At the GGA-PBEsol level, the CoPt2Ni(11-20) surface (space group R-3m) (5.3 Å thick) shows a γ_surf of 2.40 J m-2.